Calculated properties

amorphous InGaZnO₄, Zn atom (bonded to 4 O; 3.97 Å from the defect) at an O vacancy (charge +2; the missing O was bonded to 2 In and 1 Zn; nearest metals In at 2.2 Å, Ga at 2.4 Å, Zn at 2.7 Å, Ga at 3.0 Å and In at 3.0 Å) | r²SCAN (remark: not checked against measurements; a learned potential made the glass; without the cell's charged background, about 0.2 eV higher per unit of positive charge; with the core hole its sign may differ) | initial-state ΔBE(Zn 1s) vs. the Zn mean in the defect-free film: 0.09 eV | Zn 1s BE shift (initial state only, same atom, defective minus pristine): 0.04 eV